Computed values

We ran DFT-r2SCAN on Sr$_5$CoP$_4$ (space group Cmcm) and found that its mass density is 3.30 g/cm3, its energy relative to the most stable decomposition products is 78 meV per atom and its atomisation energy per atom is 3.80 eV atom⁻¹.
We ran r²SCAN+rVV10 on NaGaSn7 (space group P3m1) and found that its bulk modulus K is 44 GPa.
We ran G0W0 from HSE06 on AgAsTeO6 (space group P-31c) and found that its min. E$_g$^dir (G0W0, HSE06 start) is 3.23 eV and its smallest vertical gap relative to the band gap E$_g$, both from HSE06-based G₀W₀ is 0.00 eV.
When Ca$_2$PdZrO$_6$ (space group R$\bar{3}$) is calculated with DFT-r2SCAN, the volume is 12 A^3/atom.
When Ba$_2$Ta$_4$Se$_3$S$_5$ (space group Pmc2$_1$) is calculated with HSE06 with spin-orbit coupling, the computed band gap is 0.9 eV.
As measured, SnS (Pnma) has a density of 5.08 g/cm³ (288 to 298 K) and a cohesive energy of 682 kJ/mol (heats of formation). When NaCl-type SnS is calculated with r²SCAN+rVV10, the mass density is 5.19 g/cm3, the energy relative to the most stable decomposition products is 90 meV per atom, the atomisation energy per atom is 3.70 eV atom⁻¹ and the Fermi-level density of states is 0.01 per eV per atom.
When Mg3GeO5 (space group Pmma) is calculated with DFT-r2SCAN, the volume is 10 A^3/atom.
We ran DFT-r2SCAN on ZnScNb$_2$N$_5$ (space group R$\bar{3}$m) and found that its E$_f$ is -1.1 eV atom⁻¹.
We ran DFT-r2SCAN on Cu$_5$Ti$_5$Ta$_4$NbO$_{25}$ (space group C2/m) and found that its bulk modulus K is 105 GPa.
When Ba$_2$Sb$_2$Te$_5$ (space group P2$_1$2$_1$2) is calculated with DFT-r2SCAN, the mass density is 5.62 g/cm3, the energy relative to the most stable decomposition products is 16 meV per atom and the atomisation energy per atom is 3.28 eV atom⁻¹.
When V4O9(OH) (space group Aem2) is calculated with r²SCAN+U, the computed band gap is 0.7 eV.
We ran DFT-r2SCAN on a (110)-oriented ThCr$_2$Si$_2$ surface (space group I4/mmm) and found that its E$_{vac}$ − E$_F$ is 3.5 eV.
We ran r²SCAN+rVV10 on Mg$_2$Ga$_2$PN$_5$ (space group P2$_1$) and found that its E$_f$ is -1.0 eV atom⁻¹.
We ran DFT-r2SCAN on HfAgIn (space group F$\bar{4}$3m) and found that its volume is 22 A^3/atom.
We ran r²SCAN+rVV10 on KCdOF (space group P63mc) and found that its net magnetization is 0.0 μB per atom.
We ran DFT-r2SCAN on Co$_2$Rh$_4$Be$_3$Al$_2$ (space group R$\bar{3}$m) and found that its shear modulus is 97 GPa and its elastic modulus (E) is 250 GPa.